According to optB86b-vdW on r2SCAN geometries, calcium diffusion by exchange with a vacancy in niobium diboride (P6/mmm, hexagonal) (replacing niobium, with a niobium-site vacancy as its partner) (remark: not checked against measurements; activation energies built on it missed their lab check) has a migration barrier within the (001) plane of 6.16 eV, an upper limit on the migration energy for diffusion in all three dimensions of 9.21 eV and an energy of the highest solute–vacancy exchange transition state above the lowest-energy solute–vacancy pair of 4.55 eV.
At the optB86b-vdW on r2SCAN geometries level, nickel diffusion by exchange with a vacancy in AlIr (Pm-3m, cubic) (replacing aluminum, with an aluminum-site vacancy as its partner) (remark: not checked against measurements; activation energies built on it missed their lab check) shows a 3D migration barrier of 2.67 eV and an energy of the highest solute–vacancy exchange transition state above the lowest-energy solute–vacancy pair of 2.67 eV.
At the PBEsol on r2SCAN geometries level, Li migration by the vacancy mechanism in Hf (P63/mmc) (on Hf's site, paired with a vacancy of Hf) (remark: not checked against measurements) shows a migration barrier within the (001) plane of 0.83 eV, an upper limit on the migration energy for diffusion in all three dimensions of 0.95 eV, an energy of the highest solute–vacancy exchange transition state above the lowest-energy solute–vacancy pair of 0.62 eV and a binding energy of the solute–vacancy pair (positive values mean binding) of 0.02 eV.
According to r²SCAN, diffusion of the pair of substitutional S and a vacancy on Al sites along the coincidence interface of Al3Sc(111) with Ta-terminated WC-type TaN(0001) (1:4 surface unit cells, twist angle 0°, in-plane strain in TaN of -1.6% and -1.6%) (remark: this method missed its lab check; an idealized interface) has a migration barrier along [10-1] of 1.32 eV, a migration barrier along [-12-1] of 1.32 eV, a lowest-direction migration energy relative to bulk of -0.09 eV and a migration barrier in the easiest direction minus the bulk's, plus the segregation energy of -0.23 eV.
At the r²SCAN level, osmium diffusion by exchange with a vacancy in TiRu (Pm-3m, cubic) (replacing titanium, with a titanium-site vacancy as its partner) (remark: not checked against measurements; an upper bound; activation energies built on it missed their lab check) shows a 3D migration barrier of 2.96 eV and an energy of the highest solute–vacancy exchange transition state above the lowest-energy solute–vacancy pair of 2.19 eV.
At the RPBE on r2SCAN geometries level, bismuth diffusion by exchange with a vacancy in ruthenium aluminide (Pm-3m, cubic) (replacing aluminum, with an aluminum-site vacancy as its partner) (remark: not checked against measurements; a structure wasn't relaxed in its final electronic state; an upper bound; activation energies built on it missed their lab check) shows a 3D migration barrier of 3.14 eV and an energy of the highest solute–vacancy exchange transition state above the lowest-energy solute–vacancy pair of 2.67 eV.
At the r²SCAN level, migration of the F_O–Vac_O pair in α-beryllium oxide (path: the lowest for long-range travel within one plane, charge +1) (remark: not checked against measurements) shows a migration barrier of 4.45 eV.
At the optB86b-vdW on r2SCAN geometries level, interstitial rhodium (Rh_i) diffusion in AlTi2N (P6_3/mmc, hexagonal) (remark: not checked against measurements) shows a migration barrier within the (001) plane of 0.25 eV, an upper limit on the migration energy for diffusion in all three dimensions of 8.11 eV and a formation energy of the highest transition state for Rh migration, referenced to bulk Rh of 1.06 eV.
According to optB86b-vdW on r2SCAN geometries, interstitial palladium (Pd_i) diffusion in iridium monosilicide (Pnma, orthorhombic) (lattice parameters b < a < c) (remark: not checked against measurements) has a migration energy along [010] of 1.57 eV, a 3D migration barrier of 2.20 eV, a formation energy of the highest transition state for Pd migration, referenced to bulk Pd of 3.16 eV, an energy of the true interstitial relative to the lowest-energy configuration, in which it occupies a host site of 0.55 eV and a direct interstitial hopping barrier (no intermediate substitutional configuration) of 1.35 eV.
At the RPBE on r2SCAN geometries level, interstitial cobalt (Co_i) diffusion in titanium monosilicide (Pnma, orthorhombic) (lattice constants b < c < a) (remark: not checked against measurements) shows a migration energy along [010] of 1.77 eV, a 3D migration barrier of 1.97 eV and a formation energy of the highest transition state for Co migration, referenced to bulk Co of 3.25 eV.
At the r²SCAN level, Hf migration by the vacancy mechanism in NiSi (Pnma) (on Ni's site, paired with a vacancy of Ni, axes b < a < c) (remark: not checked against measurements; an upper bound; activation energies built on it missed their lab check) shows a migration energy along [010] of 2.15 eV, an upper bound on the migration barrier within the (001) plane of 2.78 eV, an upper limit on the migration energy for diffusion in all three dimensions of 2.85 eV and an energy of the highest solute–vacancy exchange transition state above the lowest-energy solute–vacancy pair of 0.78 eV.
According to RPBE on r2SCAN geometries, In migration by the vacancy mechanism in TiSi2 (Cmcm) (on Si's site, paired with a vacancy of Si, axes a < c < b) (remark: not checked against measurements; activation energies built on it missed their lab check) has a migration energy along [100] of 0.73 eV, an upper bound on the migration barrier within the (010) plane of 0.75 eV, an upper limit on the migration energy for diffusion in all three dimensions of 2.14 eV and an energy of the highest solute–vacancy exchange transition state above the lowest-energy solute–vacancy pair of 0.22 eV.
At the r²SCAN level, diffusion of the pair of substitutional Si and a vacancy on Al sites along the (112)[1-10] symmetric tilt grain boundary in θ-CuAl2 (remark: not checked against measurements; the defect's lowest form includes an antisite, and might come apart; a lower path may exist) shows a migration barrier along [1-10] of 1.33 eV, a migration barrier along [11-1] of 1.25 eV, a lowest-direction migration energy relative to bulk of 0.50 eV and a migration barrier in the easiest direction minus the bulk's, plus the segregation energy of -0.63 eV.
At the HSE06 level, interstitial nickel (Ni_i) diffusion in anatase titanium dioxide (I4_1/amd, tetragonal) (path: the lowest for long-range travel, charge +2) (remark: not checked against measurements) shows a migration barrier of 0.65 eV.
At the PBEsol on r2SCAN geometries level, chromium diffusion by exchange with a vacancy in Al3Ni2 (P-3m1, trigonal) (replacing nickel, with a nickel-site vacancy as its partner) (remark: not checked against measurements; an upper bound; activation energies built on it missed their lab check) shows a migration barrier within the (001) plane of 2.50 eV, an upper limit on the migration energy for diffusion in all three dimensions of 2.67 eV and an energy of the highest solute–vacancy exchange transition state above the lowest-energy solute–vacancy pair of 2.35 eV.
At the r²SCAN level, diffusion of the pair of substitutional Al and a vacancy on Si sites along the Σ3 (111)[1-10] symmetric tilt grain boundary in fluorite NiSi2 (remark: not checked against measurements) shows a migration barrier along [1-10] of 1.58 eV, a migration barrier along [11-2] of 1.58 eV, a lowest-direction migration energy relative to bulk of 0.14 eV and a migration barrier in the easiest direction minus the bulk's, plus the segregation energy of 1.64 eV.